Computed values

At the r²SCANh level, B₁₄Cu₁₄PoS₁₄Se₁₃ in P1 shows a calculated band gap with spin-orbit coupling of 2.10 eV, a density of 5.18 g/cm³ and an energy above competing phases of 41 meV/atom. According to r2SCAN meta-GGA, the (14-50) surface of Bi6VO12 in R-3 (remark: perhaps lowered by a distortion) has a surface energy of 0.23 J/m2. According to r²SCAN+rVV10, La27BiAs26 in Pm-3m has a volume of 26.1 Å³/atom. At the HSE06 hybrid DFT level, AcAlO₆SrTi in F4̄3m shows a volume of 11.6 Å³/atom. According to r²SCAN+U, HfMnO₃ in Ibca has a volume of 12.4 Å³/atom. According to r2SCAN meta-GGA, O₂₅Ta₂₁ in Cmmm has a shear modulus of 73 GPa and a Young's modulus of 185 GPa. At the r²SCAN+rVV10 level, PbSnTe₃ in Pnma shows a magnetic moment of 0.00 μB/atom. At the r2SCAN meta-GGA level, Au₂MoSi₅W₂ in Pmmn shows a volume of 14.4 Å³/atom. At the GGA-PBEsol level, N₁₆Re₃Sc₆Ta₅ (111) in Amm2 shows a surface energy of 2.61 J/m2. According to r²SCAN+rVV10, Hg₃Na₁₆Te₈ in R3m has a volume of 31.0 Å³/atom. According to r²SCAN+U, CrMoO₄ in P2₁/c has a density of 5.53 g/cm³, an energy above competing phases of 25 meV/atom and a states at Fermi level of 0.10 per eV per atom. According to r2SCAN meta-GGA, Au₇Pd₃ in C2/m has a volume of 16.7 Å³/atom. According to r²SCAN+D4, Hf3TiTe2 in P4mm has a magnetic moment of 0.00 μB/atom. At the HSE06 hybrid DFT level, Al₁₁O₂₄V₄ in R3 shows a density of 4.18 g/cm³ and an energy above competing phases of 52 meV/atom. At the r2SCAN meta-GGA level, FePdTi₂ (111) in Fm3̄m shows a surface energy of 2.01 J/m2. At the HSE06 hybrid DFT level, Cu₆Ga₄LaO₂₄Rh₄Y in P2/m shows a calculated band gap of 1.09 eV. At the r²SCAN+rVV10 level, MoSeTe (0001) in P6₃mc shows a surface energy of 0.22 J/m2. According to r2SCAN meta-GGA, Li₄Mo₄N₁₆Re₃Ta₃ (210) in Amm2 has a work function of 4.09 eV. According to r2SCAN meta-GGA, FePtAl2 in P4/mmm has a formation energy of -0.67 eV/atom. At the DD-r²SCANH with spin-orbit coupling level, zinc hydride in I4̄2d shows an excess of the least direct gap over the band gap by DD-r2SCANH of 1.20 eV. At the r²SCAN+U, scaled to measurement level, Cl₉Cu₂H₄Li₂Mg₂P in P1 shows an energy of Mn²⁺'s emission from r2SCAN+U of 1.94 eV. According to r2SCAN meta-GGA, HfTa3Si2 in Fmm2 has a shear modulus of 130 GPa and a Young's modulus of 323 GPa. According to G0W0 from r²SCAN, As₂Ca₂MgSeZn in R3m (start: r²SCAN) has a least direct gap by G0W0 from r2SCAN of 2.25 eV and an excess of the least direct gap over the band gap by G0W0 from r2SCAN of 0.00 eV. At the HSE06 hybrid DFT level, bismuth titanate in I4̄3d shows a calculated least direct gap of 5.16 eV. At the r2SCAN meta-GGA level, manganese disilicide (102) in I4/mmm shows a surface energy of 1.74 J/m2. At the GGA-PBEsol level, CsN₃₆Si₁₈Ta₅W₄ in P6̄ shows a magnetic moment of 0.00 μB/atom. According to r2SCAN meta-GGA, NiPt₃VW in Pmm2 has a formation energy of -0.42 eV/atom. According to r2SCAN meta-GGA, the (11-20) surface of Zr3Re2Si3C in P63/mcm has a surface energy of 1.93 J/m2. According to r2SCAN meta-GGA, Heusler AlNbRu₂ (111) has a surface energy of 3.33 J/m2. According to r2SCAN meta-GGA, Ni₇O₁₂Y in Im3̄ has a volume of 9.1 Å³/atom. According to HSE06 hybrid DFT, Ba₆O₁₆SbV₃ in R3m has a calculated band gap with spin-orbit coupling of 5.41 eV. According to r²SCAN+rVV10, Be₂HgTe₃ (100) in Imm2 has a surface energy of 0.40 J/m2.